Calculated properties

monoclinic Rh2Pt2Zn (No. 12); DFT (r2SCAN); permittivity at 633 nm (ε1): -19; permittivity at 633 nm (ε2): 39
hexagonal Zr2CrFe3 (No. 194); DFT (r2SCAN); permittivity at 633 nm (ε1): -2.0; permittivity at 633 nm (ε2): 27
Rh6ZnGa5 (Cmmm); DFT (r2SCAN); permittivity at 633 nm (ε1): 4.3; permittivity at 633 nm (ε2): 15
orthorhombic SrAu2In5 (No. 71); DFT (r2SCAN); permittivity at 633 nm (ε1): -18; permittivity at 633 nm (ε2): 29
hexagonal Ba2Zn6Ge3 (No. 189); DFT (r2SCAN); permittivity at 633 nm (ε1): 19; permittivity at 633 nm (ε2): 24
rhombohedral Sr3Pd7Pt2 (No. 166); DFT (r2SCAN); permittivity at 633 nm (ε1): -3.2; permittivity at 633 nm (ε2): 21
hexagonal AgTiS2 (No. 194); DFT (r2SCAN); permittivity at 633 nm (ε1): 2.4; permittivity at 633 nm (ε2): 7.4
rhombohedral Hf2V3Rh (No. 166); DFT (r2SCAN); permittivity at 633 nm (ε1): -11; permittivity at 633 nm (ε2): 31
orthorhombic SrAuAl2 (No. 63); DFT (r2SCAN); permittivity at 633 nm (ε1): -5.9; permittivity at 633 nm (ε2): 14
cubic HfRhSn (No. 216); DFT (r2SCAN); permittivity at 633 nm (ε1): 16; permittivity at 633 nm (ε2): 1.1
Ni5Ga2Te4 (P-3m1); r2SCAN+rVV10; permittivity at 633 nm (ε1): -2.6; permittivity at 633 nm (ε2): 13
monoclinic YZr5 (No. 8); DFT (r2SCAN); permittivity at 633 nm (ε1): -3.3; permittivity at 633 nm (ε2): 29
hexagonal ScRh6As4 (No. 187); DFT (r2SCAN); permittivity at 633 nm (ε1): 11; permittivity at 633 nm (ε2): 22
tetragonal CaRhGa6 (No. 123); DFT (r2SCAN); permittivity at 633 nm (ε1): -2.7; permittivity at 633 nm (ε2): 22
Ag8Zn4In (C2/m); DFT (r2SCAN); permittivity at 633 nm (ε1): -17; permittivity at 633 nm (ε2): 13
tetragonal YSc4Pt5 (No. 123); DFT (r2SCAN); permittivity at 633 nm (ε1): -6.5; permittivity at 633 nm (ε2): 8.2
cubic Sc3InS (No. 221); DFT (r2SCAN); permittivity at 633 nm (ε1): -0.53; permittivity at 633 nm (ε2): 26
tetragonal Ca4MgGa3 (No. 123); DFT (r2SCAN); permittivity at 633 nm (ε1): -5.4; permittivity at 633 nm (ε2): 14
orthorhombic Ti2Ta3Al3 (No. 47); DFT (r2SCAN); permittivity at 633 nm (ε1): -2.4; permittivity at 633 nm (ε2): 21
tetragonal LaCo2Sb2 (No. 129); DFT (r2SCAN); permittivity at 633 nm (ε1): 4.2; permittivity at 633 nm (ε2): 13
orthorhombic Zr2Cu2Sn (No. 65); DFT (r2SCAN); permittivity at 633 nm (ε1): 1.2; permittivity at 633 nm (ε2): 22
Sc6SnSb5 (C2/m); r2SCAN+rVV10; permittivity at 633 nm (ε1): 6.2; permittivity at 633 nm (ε2): 14
tetragonal ZrRh4Zn2Ge (No. 123); DFT (r2SCAN); permittivity at 633 nm (ε1): 14; permittivity at 633 nm (ε2): 21
monoclinic Na2SrSn4 (No. 15); DFT (r2SCAN); permittivity at 633 nm (ε1): 6.2; permittivity at 633 nm (ε2): 20